1. ordered GaMo0.5W0.5O4F [#115]: PET-OMat-S (machine-learned potential) (remark: doubtful: the cell and its end members may not have kept one structure) energy of mixing from GaMoO4F and GaWO4F in the P4/nmm structure 0.187 meV/atom